Simulation summary

Compound; Symmetry; Method; Result
trigonal Nb3AtBr7; P3m1; r2SCAN+rVV10; "density 5.57 g/cm³; formation energy with spin-orbit coupling -0.996 eV/atom"
monoclinic AuSe2; P21/m; DFT (r2SCAN); states at Fermi level with spin-orbit coupling 0.04 per eV per atom
tetragonal Ca2BiAs; P4/mmm; r2SCAN+rVV10; "mean Bader basin volume (Ca) 14.7 Å³; mean Bader basin volume (Bi) 43.0 Å³; mean Bader basin volume (As) 34.1 Å³"
Zr2Cr4Ga3C3; C2/c; DFT (r2SCAN); energy of formation -0.45 eV/atom
RbPdPuS3; P21/m; r2SCAN+rVV10; net moment 0.66 μB/atom
triclinic C6H8N6O4; P-1; r2SCAN+rVV10; "mean Bader charge (C) 1.01 e; mean Bader charge (H) 0.33 e; mean Bader charge (O) -0.75 e; mean Bader charge (N) -0.96 e"
Rb3Fe2S4; Pnma; r2SCAN+rVV10; "mean Bader basin volume (Rb) 27.3 Å³; mean Bader basin volume (Fe) 12.4 Å³; mean Bader basin volume (S) 33.5 Å³"
Dion–Jacobson RbNaCa2Nb4O13; -; DFT (r2SCAN); distance to the next valence band 0.00 eV